crystal	space group	system	theory	remark	energy of substitution [eV]
NbW3Mo2C3	P3m1	Mn substituting for Nb, 1 in 4	HSE06	-	3.71
zinc telluride	-	Hf_Zn, on 1 of 16 sublattice sites	r²SCAN+rVV10	-	1.87
monoclinic Cu₂CdSnSSe₃	#8	Te_Se (site 2 of 2), on 1 of 12 sublattice sites	r²SCAN+SOC	doubtful: it includes the strain energy of another functional's geometry	0.53
trigonal YCuIn	#157	Au_Cu (next to 3 In and 6 Y), on 1 of 9 sublattice sites	HSE06	-	-1.16